DFT results

YAG (Y3Al5O12) (Ia-3d), As on Y's site by DD-RSH-CAM => distance from the As atom to its nearest neighbour, O (charge -2) 2.10 Å, displacement of the As atom from the lattice site (charge -2) 0.93 Å